formula & space group & system & measured & method & remark & result \\
\hline
Cd3S3SeZn & Cm, #8 & - & - & HSE06@PBE & - & theoretical band gap E_g 1.98 eV \\
(001) O4SiSn surface & P-421m, #113 & 11.9 Å slab & - & PBE+D3(BJ) & - & EA 5.21 eV \\
akimotoite (MgO3Si) & R-3, #148 & (11-20) surface plane, 9.4 Å slab & - & PBEsol & doubtful: it includes the strain energy of another functional's geometry & γ_surf 1.51 J m⁻² \\
monoclinic Y2O3 & C2/m & (100) surface, 11.3 Å film & Y2O3 (Ia-3): electron affinity 1.84 eV & r2SCAN & - & EA 1.30 eV \\
(001) FeSi-type MnSi surface & - & 4.5 Å slab & - & PBEsol & doubtful: it includes the strain energy of another functional's geometry & γ_surf 2.51 J m⁻² \\
GeO6SnZn2 & R3, #146 & Au on the Zn site (3-fold site), 1/8 substitution & - & PBE+D3 & doubtful: it includes the strain energy of another functional's geometry & energy of substitution 4.92 eV \\
HfSe6SnZr & P3m1, #156 & neutral missing Sn atom, 36-atom supercell & - & PBE+D3(BJ) & doubtful: the moment doesn't fit the electron count, so bands are partly filled on this k-mesh & net spin magnetization integrated over the cell 1.556 μB; largest on-site spin moment 0.176 μB \\
BF4Rb & Cmcm, #63 & neutral missing Rb atom, 36-site supercell, all Δμ = 0 relative to the elemental phases & - & r2SCAN & doubtful: it includes the strain energy of another functional's geometry & defect formation enthalpy ΔH_f 8.34 eV \\